Task: estimate the DFT (r2SCAN) result for NaGeIO6 (space group P312).
Answer: volume 12.5 Å3/atom

Task: estimate the r2SCAN+rVV10 result for Na3CrO4 (sodium chromium oxide) (space group I-42m, No. 121).
Answer: mass density 2.68 g/cm3, signed distance to the hull of all other phases (positive above) 9 meV atom⁻¹ and cohesive energy (E_coh) 4.31 eV/atom

Task: estimate the r2SCAN+rVV10 result for La(OH)3·5H2O (space group Cm).
Answer: signed distance to the hull of all other phases (positive above) 28 meV atom⁻¹ and cohesive energy (E_coh) 3.98 eV/atom

Q: What does DFT (r2SCAN) give for Cs2LiLuBi2 (space group P-4m2)?
A: The total magnetic moment per atom is 0.00 μB per atom.

Q: What does r2SCAN+rVV10 give for beta-CuBr (space group P63mc)?
A: The total magnetic moment per atom is 0.00 μB per atom.

Q: What does r2SCANh give for Na2Cd4S5 (space group P3m1)?
A: The calculated lowest direct bandgap is 2.10 eV, the mass density is 4.15 g/cm3 and the signed distance to the hull of all other phases (positive above) is 35 meV atom⁻¹.

Q: What does DFT (r2SCAN) give for NbReSi (niobium rhenium silicide) (space group P-62m, No. 189)?
A: The total magnetic moment per atom is 0.00 μB per atom.

Q: What does DFT (PBE) give for Sr2MgMoO6 (strontium magnesium molybdate) (space group C2/m, No. 12)?
A: The mass density is 5.14 g/cm3, the signed distance to the hull of all other phases (positive above) is -11 meV atom⁻¹ and the cohesive energy (E_coh) is 5.62 eV/atom.

Q: What does DFT (PBE) give for Rb2Pd3S4 (rubidium palladium sulfide) (space group Fmmm, No. 69)?
A: The total magnetic moment per atom is 0.00 μB per atom.

Task: estimate the DFT (PBE) result for Cs5GdS4 (cesium gadolinium sulfide) (space group P42mc, No. 105).
Answer: volume 46.3 Å3/atom

Q: What does DFT (r2SCAN) give for the Li-Rh-Tl compound LiRhTl2 (space group P4/mmm, No. 123)?
A: The E_f is -0.10 eV/atom.

Task: estimate the r2SCAN+rVV10 result for Li2FeS2 (lithium iron sulfide) (space group P3m1, No. 156).
Answer: mass density 2.78 g/cm3, signed distance to the hull of all other phases (positive above) 64 meV atom⁻¹ and cohesive energy (E_coh) 3.92 eV/atom

Task: estimate the DD-r2SCANH with spin-orbit coupling result for beta-gallium selenide.
Answer: DD-r²SCANH direct–fundamental gap difference Eg,dir − Eg 0.12 eV

Q: What does r2SCAN+rVV10 with independent particles and G0W0's gap, at 589 nm give for K4SeS2 (space group R-3m, No. 166) (gap: G0W0, wavelength: 589, thickness: 500)?
A: The index of refraction at λ = 589 nm (if hν is below the direct bandgap) is 2.01 and the birefringence at 589 nm (if below the direct band gap) is 0.695.

When AlP (zincblende, F-43m) is measured, the band gap is 2.45 eV (298 K, indirect).
Q: What does hybrid DFT (HSE06) give for AlP (aluminum phosphide) (space group P42/mnm, No. 136)?
A: The calculated VBM–CBM gap is 2.51 eV.

Q: What does r2SCAN+rVV10 give for Rb2PdI4 (rubidium palladium iodide) (space group P4/mmm, No. 123)?
A: The volume is 44.0 Å3/atom.

Task: estimate the DFT (r2SCAN) result for the Li-Pr-Pt-Sn compound LiPrPtSn (space group F-43m, No. 216) (remark: 4f moments left out).
Answer: total magnetic moment per atom 0.00 μB per atom

Q: What does DFT (PBE) give for PbS3O6 (space group C2)?
A: The total magnetic moment per atom is 0.00 μB per atom.

Task: estimate the DFT (r2SCAN) result for CsNiPb4 (space group I4/mcm).
Answer: E_f -0.09 eV/atom

Task: estimate the r2SCAN+rVV10 result for Ta2AsTe (space group R-3m, No. 166).
Answer: calculated VBM–CBM gap 0.00 eV

Q: What does DFT (r2SCAN) give for Au2Sn4P3 (gold tin phosphide) (space group R-3m, No. 166)?
A: The mass density is 7.85 g/cm3, the signed distance to the hull of all other phases (positive above) is 54 meV atom⁻¹, the cohesive energy (E_coh) is 3.38 eV/atom and the DOS at the Fermi level is 0.26 per eV per atom.

Experimentally, KHF2 (I4/mcm) has a formation enthalpy of -927.7 kJ/mol (298.15 K).
Q: What does DFT (r2SCAN) give for alpha-KHF2 (space group I4/mcm)?
A: The E_f is -2.43 eV/atom.

Task: estimate the DFT (r2SCAN) result for A15 Mo3Os.
Answer: E_f 0.01 eV/atom

Task: estimate the r2SCAN+rVV10 result for KCaBr3 (space group Cmcm).
Answer: volume 31.4 Å3/atom